[r2SCAN meta-GGA] ZrCuB [Cmcm, #63]: mean Bader charge (Zr) = 1.59 e, mean Bader charge (Cu) = -0.49 e, mean Bader charge (B) = -1.10 e
[r2SCAN meta-GGA] Heusler LiAg2In: mean Bader charge (Li) = 0.87 e, mean Bader charge (Ag) = -0.52 e, mean Bader charge (In) = 0.18 e
[r2SCAN meta-GGA] Ti3CAsN [P-3m1, #164]: mean Bader charge (Ti) = 1.65 e, mean Bader charge (C) = -1.93 e, mean Bader charge (As) = -1.17 e, mean Bader charge (N) = -1.86 e
[r2SCAN meta-GGA] Sc12MgCo5 [Immm, #71]: mean Bader charge (Sc) = 1.13 e, mean Bader charge (Mg) = -1.44 e, mean Bader charge (Co) = -2.20 e
[r²SCAN+rVV10] ReBr3 [R-3m, #166]: mean Bader charge (Re) = 1.06 e, mean Bader charge (Br) = -0.35 e
[r2SCAN meta-GGA] Ti2AuO [Cmcm, #63]: mean Bader charge (Ti) = 1.34 e, mean Bader charge (Au) = -1.17 e, mean Bader charge (O) = -1.52 e
[r2SCAN meta-GGA] Co2CrS4 [Imma]: mean Bader charge (Co) = 0.88 e, mean Bader charge (Cr) = 1.40 e, mean Bader charge (S) = -0.79 e
[r2SCAN meta-GGA] Mg3IrCu2 [P-3m1]: mean Bader charge (Mg) = 1.58 e, mean Bader charge (Ir) = -2.56 e, mean Bader charge (Cu) = -1.09 e
[r2SCAN meta-GGA] Fe3Co [P2_1/m, #11]: mean Bader charge (Fe) = 0.05 e, mean Bader charge (Co) = -0.14 e
[r2SCAN meta-GGA] Ti2PdN [R3m, #160]: mean Bader charge (Ti) = 1.48 e, mean Bader charge (Pd) = -1.07 e, mean Bader charge (N) = -1.89 e
[r2SCAN meta-GGA] Sc3PtSn3 [C2/m]: mean Bader charge (Sc) = 1.51 e, mean Bader charge (Pt) = -1.84 e, mean Bader charge (Sn) = -0.89 e
[r2SCAN meta-GGA] Sr3In2Ga4 [C2/m]: mean Bader charge (Sr) = 1.39 e, mean Bader charge (In) = -0.68 e, mean Bader charge (Ga) = -0.71 e